Computed values

interstitial H in amorphous In-Ga-Zn oxide (In:Ga:Zn = 1:2:1), charge +1, as a hydroxyl whose O is bonded to Ga at 1.87 Å, Zn at 2.10 Å, with the next O 1.76 Å from H by DFT (r2SCAN) (remark: a learned potential made the glass; this method's wavenumbers just missed their lab check) => harmonic ν(O-H) 3334 cm^-1, d(O–H) 0.985 Å, H Bader charge 0.63 e
Mo(110), with half a layer of O in threefold hollows (2×1), surface Mo atom (bonded to 2 O and 10 Mo; 1.1 Å below the surface's top heavy atom; one of 8 alike) by RPBE ΔSCF on r2SCAN+rVV10 geometries => Mo 3d5/2 binding energy (referenced to the Fermi level, calibrated to one measured line) 228.23 eV, binding energy offset of the molybdenum 3d5/2 photoemission peak from the substrate's own peak 0.33 eV
amorphous Si2N2O with 1.7 NH2, 3.4 OH and 3.4 NH per nm², reaction NH2* + aniline → NHPh* + NH3 (surface group's replacement), 1.18 nm² cell by r2SCAN+rVV10 (remark: not checked against measurements; its edge-sharing tetrahedra may be unusually reactive; one patch of a glass that a learned potential made) => ΔE<sub>rxn</sub> (separated reactants → separated products) -0.24 eV, relative energy of the adsorbed product state before desorption (separated reactants = 0) -0.65 eV, energy required to desorb the gaseous product 0.41 eV
Si<sub>2</sub>Cl<sub>6</sub> adsorbate on CoSi<sub>2</sub>(111), Si-terminated by rev-vdW-DF2 (remark: this method missed its lab check on binding energies) => harmonic ΔG<sub>ads</sub> at 200 °C, 10 Pa 0.83 eV, harmonic ΔG<sub>ads</sub> at 300 °C, 10 Pa 1.09 eV, harmonic ΔG<sub>ads</sub> at 400 °C, 10 Pa 1.34 eV